compound; space group; system; method; remark; result
BiSbSeTe₂; No. 160; atomically thin sheet, 1 layer; LDA; -; formation enthalpy -0.12 eV/atom
hafnium niobium nitride (HfNbN₂); No. 156; neutral vacancy on the Nb sublattice, 36-atom cell; LDA; -; D(E) averaged from about 0.4 eV below to about 0.4 eV above EF 0.351 states/eV per atom
SrGaSiH; P3m1; (11-20) surface, 4.2 Å film; PBE; -; γ_surf 0.77 J m⁻²
ordered LiCl₀.₇₅Br₀.₂₅; No. 12; -; PET-OMat-S (machine-learned potential); without LO-TO splitting; top zone-centre optical mode 380 cm⁻¹
lanthanum yttrium oxide (La₃YO₆); No. 6; F atom occupying an O lattice site (site 6 of 6), 8.33% F; r2SCAN; -; "cell length a 5.959 Å; b 3.970 Å; c lattice constant 6.697 Å; change in cell volume per atom 0.947 %"
scandium yttrium aluminum oxide (ScY₂AlO₆); No. 187; (112̄0) surface plane, 3.5 Å film; HSEsol; -; computed lowest direct bandgap 5.037 eV
ordered BeTe₀.₇₅Se₀.₂₅; No. 215; Bi atom occupying a Te lattice site, 1 in 12; PBEsol; -; substitution energy 2.32 eV
HfZrN2; P-6m2; (11-20) surface, 7.9 Å film; PBE; -; work function Φ 3.77 eV